Simulation summary

crystal, symmetry, case, functional, result
HfClF3, P21/c, -, r²SCAN+rVV10, density 4.64 g/cm³; energy above competing phases 130 meV/atom; cohesive energy 5.63 eV/atom
Nb2Co2GeSi, "R3m, #160", -, DFT (r2SCAN), density 7.51 g/cm³; energy above competing phases 33 meV/atom; cohesive energy 5.71 eV/atom
MgSO3·5H2O, "Cm, #8", -, r²SCAN+rVV10, density 1.70 g/cm³; energy above competing phases 44 meV/atom; cohesive energy 3.86 eV/atom
PrRu4Si2, "Cmmm, #65", non-spin-polarized, DFT-PBE, density 7.39 g/cm³; states at Fermi level 1.30 per eV per atom